Calculated properties

Compound & Space group & Case & Theory & Remark & Result \\
\hline
monoclinic ZnSnGeO5 & C2/c, monoclinic & - & HLE17 & - & harmonic mean of the directional hole effective masses 2.723 m0 \\
ordered MgS$_{0.125}$Se$_{0.875}$ & P3m1, no. 156 & biaxially strained by -1.5% in the (0001) plane & SCAN+rVV10 & - & harmonic mean of the directional hole effective masses 0.807 m0 \\
C6H28N6S6Pb2 & P-1 & - & DFT (r2SCAN) & doubtful: the cell isn't fully relaxed & harmonic mean of the directional hole effective masses 2.418 m0; arithmetic mean of the Voigt and Reuss shear moduli 5.89 GPa; Young's modulus (Voigt–Reuss–Hill average) 15.51 GPa; Poisson's ratio (Hill) 0.317; polycrystalline longitudinal sound velocity 3.028 km/s \\
AgCuAl$_{2}$S$_{4}$ & I$\bar{4}$2m, no. 121 & biaxially strained by +1.5% in the (001) plane & MS1 & - & harmonic mean of the directional hole effective masses 0.791 m0 \\
rhombohedral sulfur & R$\bar{3}$, no. 148 & at 0.5 GPa & DFT (r2SCAN) & - & harmonic mean of the directional hole effective masses 2.666 m0 \\
Al$_{2}$SSe$_{2}$ & I4$_{1}$md, no. 109 & at 1 GPa & AM05 & - & harmonic mean of the directional hole effective masses 0.495 m0 \\
C10H8I2N2Pt & C2/c & at 2 GPa & rVV10 & doubtful: the cell may not be fully relaxed & harmonic mean of the directional hole effective masses 2.531 m0 \\
Sc$_{2}$Si$_{4}$O$_{11}$ & P$\bar{1}$, no. 2 & - & HSE06+D3 & doubtful & harmonic mean of the directional hole effective masses 5.509 m0 \\